HSE06 run on intermetallic RuCo2CuAl4 in #139, (100) surface plane, 3.9 Å film finished: theoretical bandgap = 0.00 eV